First-principles data

triclinic LiO4Ti2 (No. 2) / r²SCAN+U / formation energy -3.00 eV per atom
AgZnGaS3 (Cm) / HSE06+D3 / theoretical band gap 2.03 eV
V5Ge3C (P63/mcm) / r2SCAN / formation energy -0.47 eV per atom
trigonal Al2NiSe4 (No. 164) / r²SCAN+rVV10 / shear modulus 22 GPa / Young's modulus 56 GPa
SrIr4Ge6 (I-42m) / RPBE / adsorption energy of H by RPBE -0.63 eV / adsorption energy of CO by RPBE -1.958 eV / adsorption energy of H less that of CO by RPBE 1.33 eV
monoclinic As4Ga2Sr3 (No. 15), temperature: 300 / r2SCAN / lattice thermal conductivity in its best direction at 300 K by the Boltzmann equation in r2SCAN 1.71 W/(m K) / mean lattice thermal conductivity with one isotope of each element at 300 K by the Boltzmann equation in r2SCAN 1.55 W/(m K) / share of the heat-carrying phonons' scattering that is by four-phonon collisions at 300 K by the Boltzmann equation in r2SCAN 10.0 % / free path beyond which half of the heat is carried at 300 K by the Boltzmann equation in r2SCAN 30.5 nm / lattice thermal conductivity along a at 300 K by the Boltzmann equation in r2SCAN 1.55 W/(m K) / lattice thermal conductivity along b at 300 K by the Boltzmann equation in r2SCAN 1.71 W/(m K)
Ca7Ru16SiO48 (Cm) / HSE06 / theoretical band gap 1.49 eV
tetragonal GaInMgS4 (No. 91) / r²SCAN+rVV10 / theoretical band gap 1.54 eV
monoclinic ordered Ta2.5Nb0.5C2 (No. 12), dilute Lu solute / r2SCAN / heat of solution of Lu -0.23 eV / heat of solution of Lu at saturation 0.51 eV / change of volume by one atom of Lu 5.1 Å³
SrCuGe3 (Cmmm) / r2SCAN / formation energy -0.31 eV per atom
triclinic Cu16Ga16S15SeTe16 (No. 1) / r²SCANh / theoretical band gap 1.59 eV
Ag3Hg2In3Se8 (P-4) / r²SCAN+rVV10 / net magnetic moment 0.00 μB per atom
tetragonal GeO4Zr (No. 88) / HSE06 (on a learned potential's structures, which DFT didn't relax again where its forces were small, with any size correction from that potential's own relaxations, and in HSE06's lattice) / migration barrier for interstitial Cu along the easiest path, by HSE06 0.881 eV
Na2Cd(SO4)2 (C2/c) / r²SCAN+rVV10 / density 3.69 g/cm³ / energy above competing phases -7 meV/atom / cohesive energy 4.32 eV/atom
orthorhombic AgO13P4Ta (No. 19) / r2SCAN / depth of the self-trapped hole's level 1.89 eV / hole self-trapping energy 1.05 eV
Nd2MnN3 (Immm) / r2SCAN / density 7.43 g/cm³ / energy above competing phases -37 meV/atom
hexagonal Co2Hf3Zn3 (No. 189), (21-30) slab / r2SCAN / surface energy 1.85 J/m²
monoclinic KMg3NaO4 (No. 8) / r2SCAN / net magnetic moment 0.00 μB per atom
rhombohedral C5Hf4U (No. 166) / r2SCAN / largest atomic moment 1.09 μB / magnetisation 0.00 T / size of the spin polarisation at Fermi level 0.00 % / lead of parallel spins over the best other order -6 meV per magnetic atom
monoclinic CoFe2Mn6 (No. 11) / r2SCAN / surface energy of the lowest termination of the easiest face 1.84 J/m² / work function of the lowest termination of the easiest face 4.02 eV
tetragonal Pd5ScSe (No. 123) / r2SCAN / formation energy -0.62 eV per atom
Mg2Pd8Sb (C2/m), (112) surface / the study of adsorption in HSE06 (starting from r²SCAN's structures) / adsorption energy of H by HSE06 -0.54 eV / adsorption energy of S by HSE06 -1.153 eV / adsorption energy of H less that of S by HSE06 0.61 eV
tetragonal CoIn2Sc3 (No. 123) / r2SCAN / density 5.81 g/cm³ / energy above competing phases 1 meV/atom / cohesive energy 4.10 eV/atom / states at Fermi level 0.46 per eV per atom
tetragonal Al2Au7Cd (No. 139), (001) slab / r2SCAN / surface energy 0.96 J/m²
BaSrPrNbO6 (P-1) / HSE06 (remark: 4f levels left out) / theoretical least direct gap 4.75 eV / theoretical band gap with spin-orbit coupling 4.66 eV
Ag2CdSiTe3Se (Cm), (001) surface / r²SCAN+rVV10 (remark: may be polar) / surface energy 0.69 J/m²
Ni6S5 (Cmc21) / r2SCAN / volume 14.1 Å³ per atom
rhombohedral NdRbS2 (No. 166), (10-14) slab / r²SCAN+rVV10 / surface energy 0.50 J/m²
Ti3VC4 (Cmmm) / PBEsol / formation energy -0.82 eV per atom
Sc7As2Te2 (Imm2) / r2SCAN / volume 22.1 Å³ per atom
orthorhombic NO4Y (No. 54) / r2SCAN / electronic permittivity by r2SCAN 3.29
Ba2MgMoO6 (Fm-3m) / the study of doping limits (r²SCAN, against HSE06's band edges) / p-type doping limit above the valence-band top 1.14 eV / n-type doping limit below the conduction-band bottom -0.73 eV / lower doping limit -0.73 eV